Q: What does PBEsol give for Heusler FeCo2Ga (+1.5% [111] uniaxial strain) (remark: without LO-TO splitting)?
A: The highest phonon wavenumber at q = 0 (without LO–TO splitting) is 267 1/cm.

Task: estimate the r2SCAN result for rhombohedral Ru2CoCu [R-3m] (remark: without LO-TO splitting).
Answer: highest phonon wavenumber at q = 0 (without LO–TO splitting) 278 1/cm

Task: estimate the PBEsol result for monoclinic CdZn2S3 [Cc] (under 8 GPa pressure) (remark: without LO-TO splitting).
Answer: highest phonon wavenumber at q = 0 (without LO–TO splitting) 381 1/cm

Task: estimate the HSE06 result for trigonal In3GaAl2N6 [P3m1] ((0001) biaxial strain, ε∥ = +2.4%, ε⊥ = 0) (remark: without LO-TO splitting).
Answer: highest phonon wavenumber at q = 0 (without LO–TO splitting) 780 1/cm

Q: What does PBEsol give for tetragonal Ba4CuZn [P4/mmm] (remark: without LO-TO splitting)?
A: The highest phonon wavenumber at q = 0 (without LO–TO splitting) is 113 1/cm.

Q: What does PET-OMat-S (machine-learned potential) give for ScAu4 [I4/m] (+2.4% uniaxial strain along [110], other dimensions held) (remark: without LO-TO splitting)?
A: The highest phonon wavenumber at q = 0 (without LO–TO splitting) is 201 1/cm.

Q: What does r2SCAN give for tetragonal CaCuPtSi2 [I-4m2] ((001) biaxial strain, ε∥ = +2.4%, ε⊥ = 0) (remark: without LO-TO splitting)?
A: The highest phonon wavenumber at q = 0 (without LO–TO splitting) is 359 1/cm.

Task: estimate the PET-OMat-S (machine-learned potential) result for RbTcF6 [Fm-3m] (+3% biaxial strain in the (110) plane) (remark: without LO-TO splitting).
Answer: highest phonon wavenumber at q = 0 (without LO–TO splitting) 621 1/cm

Task: estimate the r2SCAN result for monoclinic Rh10SnPb [C2/m] (+1% [100] uniaxial strain) (remark: without LO-TO splitting).
Answer: highest phonon wavenumber at q = 0 (without LO–TO splitting) 221 1/cm

Task: estimate the EAM (force field) result for cubic PtNiAl2 [Fm-3m] (remark: without LO-TO splitting).
Answer: highest phonon wavenumber at q = 0 (without LO–TO splitting) 258 1/cm

Task: estimate the PBEsol result for orthorhombic Cr2FeAl [Pmmm] (+2.4% (001) biaxial strain) (remark: doubtful; without LO-TO splitting).
Answer: highest phonon wavenumber at q = 0 (without LO–TO splitting) 440 1/cm

Q: What does r2SCAN give for rhombohedral Ba2CuO2F [R-3m] (-1% (0001) biaxial strain) (remark: without LO-TO splitting)?
A: The highest phonon wavenumber at q = 0 (without LO–TO splitting) is 643 1/cm.

Q: What does PET-MAD-S 1.6 (machine-learned potential) give for cubic Rb2ZrI6 [Fm-3m] (remark: without LO-TO splitting)?
A: The highest phonon wavenumber at q = 0 (without LO–TO splitting) is 178 1/cm.

Task: estimate the r2SCAN+D3(BJ) result for orthorhombic AtCl3 [Cmc21] (remark: without LO-TO splitting).
Answer: highest phonon wavenumber at q = 0 (without LO–TO splitting) 319 1/cm

Task: estimate the PBEsol result for orthorhombic Rb2PdO2 [Cmc21] (remark: without LO-TO splitting).
Answer: highest phonon wavenumber at q = 0 (without LO–TO splitting) 521 1/cm

Q: What does PBEsol give for trigonal Rh3Ag2Sb [P-3m1] (-2.4% (0001) biaxial strain) (remark: without LO-TO splitting)?
A: The highest phonon wavenumber at q = 0 (without LO–TO splitting) is 241 1/cm.